Measurements on In2S3 (β, I41/amd) find a band gap of 2.1 eV (indirect).
Task: estimate the WC result for In2S3 [R-3c].
Answer: computed band gap 0.24 eV